According to DFT (r2SCAN), TiBH (space group R-3m, No. 166) has a crystallographic density Dx of 4.23 g/cc, a decomposition energy ΔEd (compound minus competing phases) of 10 meV atom⁻¹, an E_coh of 5.22 eV atom⁻¹ and a DOS at the Fermi level of 0.18 per eV per atom.

At the r2SCAN+rVV10 level, Tl5Se2I (space group I4/mcm, No. 140) shows a crystallographic density Dx of 8.54 g/cc, a decomposition energy ΔEd (compound minus competing phases) of -10 meV atom⁻¹ and an E_coh of 2.84 eV atom⁻¹.

At the DFT (r2SCAN) level, Na3MoO3F3 (space group R3, No. 146) shows a crystallographic density Dx of 3.42 g/cc, a decomposition energy ΔEd (compound minus competing phases) of -22 meV atom⁻¹ and an E_coh of 4.64 eV atom⁻¹.

According to DFT-PBEsol, NaCl-type CuBr has a crystallographic density Dx of 6.53 g/cc and a DOS at the Fermi level of 0.04 per eV per atom. In the lab, CuBr (γ, F-43m) shows a density of 5.26 g/cm³ (X-ray density).

At the DFT (r2SCAN) level, Cs2WO4 (space group P-3m1) shows a crystallographic density Dx of 5.08 g/cc, a decomposition energy ΔEd (compound minus competing phases) of 15 meV atom⁻¹ and an E_coh of 5.32 eV atom⁻¹.

According to DFT (r2SCAN), NaHoIn6 (space group P4/mmm) has a crystallographic density Dx of 7.43 g/cc and a DOS at the Fermi level of 0.33 per eV per atom.

At the DFT (r2SCAN) level, LiSbP2Se6 (space group R-3) shows a crystallographic density Dx of 4.19 g/cc, a decomposition energy ΔEd (compound minus competing phases) of -22 meV atom⁻¹ and an E_coh of 3.02 eV atom⁻¹.

According to DFT (r2SCAN), NbMoSb (space group I4/mmm, No. 139) has a crystallographic density Dx of 8.67 g/cc, a decomposition energy ΔEd (compound minus competing phases) of 153 meV atom⁻¹, an E_coh of 4.95 eV atom⁻¹ and a DOS at the Fermi level of 0.56 per eV per atom.

At the DFT (r2SCAN) level, BaCd2TlBi (space group Cmcm, No. 63) (treated as non-magnetic) shows a crystallographic density Dx of 8.14 g/cc, an E_coh of 2.12 eV atom⁻¹ and a DOS at the Fermi level of 0.317 per eV per atom.

At the r2SCAN+rVV10 level, HfGe2Te5 (space group Cmcm, No. 63) shows a crystallographic density Dx of 6.60 g/cc, a decomposition energy ΔEd (compound minus competing phases) of 33 meV atom⁻¹ and an E_coh of 3.80 eV atom⁻¹.

According to DFT-PBEsol, Sc2Ti3CN4 (space group R-3m, No. 166) has a crystallographic density Dx of 4.98 g/cc and a DOS at the Fermi level of 0.25 per eV per atom.

At the r2SCAN+rVV10 level, ThSbN (space group P4/nmm, No. 129) shows a crystallographic density Dx of 8.88 g/cc, a decomposition energy ΔEd (compound minus competing phases) of -2 meV atom⁻¹, an E_coh of 6.14 eV atom⁻¹ and a DOS at the Fermi level of 0.18 per eV per atom.

According to DFT (r2SCAN), defect chalcopyrite CdAl2Te4 has a crystallographic density Dx of 4.86 g/cc, a decomposition energy ΔEd (compound minus competing phases) of -22 meV atom⁻¹ and an E_coh of 3.06 eV atom⁻¹. As measured, CdAl2Te4 (I-4) has a density of 5.1 g/cm³ (defect chalcopyrite (uncertain)).

At the r2SCAN+rVV10 level, Na2LiAlF6 (space group Pnma, No. 62) shows a crystallographic density Dx of 2.85 g/cc and an E_coh of 4.71 eV atom⁻¹.

According to r2SCAN+rVV10, NaGaO2 (space group Pna21) has a crystallographic density Dx of 4.00 g/cc, a decomposition energy ΔEd (compound minus competing phases) of 11 meV atom⁻¹ and an E_coh of 4.55 eV atom⁻¹. In the lab, NaGaO2 (Pna21) shows a density of 3.91 g/cm³ (β-NaFeO2 type).

At the DFT (r2SCAN) level, SrNF (space group C2/m, No. 12) shows a crystallographic density Dx of 4.25 g/cc, a decomposition energy ΔEd (compound minus competing phases) of 49 meV atom⁻¹, an E_coh of 4.87 eV atom⁻¹ and a DOS at the Fermi level of 0.25 per eV per atom.